Calculated properties

formula & symmetry & system & functional & remark & result \\
\hline
ordered K₀.₅Na₀.₅RuO₃ & No. 15 & Li atom occupying a Na lattice site, x_Li = 25% & SOGGA & not the ground state; doubtful: the moment doesn't fit the electron count, so bands are partly filled on this k-mesh & total magnetization of the cell 5.841 Bohr magnetons; highest spin magnetic moment among all atomic sites 0.589 Bohr magnetons \\
CaN₄P₂ & No. 9 & neutral vacant N site (site 2 of 4), 28-atom simulation cell & r2SCAN & - & calculated widest band gap in the vicinity of the Fermi level 1.633 eV; calculated HOMO-LUMO energy gap ΔE_HL 0.826 eV \\
Pt₃Rb₂S₄ & No. 69 & neutral vacant Pt site (site 2 of 2), 36-atom simulation cell & r2SCAN & - & mean outward relaxation of the nearest neighbours around the defect 0.300 Å; displacement d_max of the most displaced host atom 0.433 Å \\
Ir3Cu & P4/mmm & neutral Ir-on-Cu antisite, 32-atom cell, Cu-rich & r2SCAN+SOC & - & defect formation enthalpy ΔH_f 0.20 eV \\
PtSc₃Si₂Zn₃ & No. 157 & neutral vacant Sc site, 27-atom simulation cell & N12 & - & N(E) within ~0.4 eV of E_F 0.454 states/eV per atom \\
Ag₂CoF₆Pd & No. 2 & - & PBEsol & - & lattice parameter along the a axis 4.911 Å; cell length b 5.326 Å; c 5.629 Å; crystal density 6.389 g/cm^3; mean NN distance 2.033 Å; shortest interatomic distance d_min 1.915 Å \\
(010)-oriented PbSSnTe surface & No. 11 & thickness t = 10.8 Å & PET-OMAD-S (machine-learned potential) & - & surface energy per unit area 0.41 J/m2 \\
Ti2AlC MAX phase & P63/mmc & Mg substituting for Ti, 1 in 16 & r2SCAN & - & N(E) within ~0.4 eV of E_F 0.402 states/eV per atom \\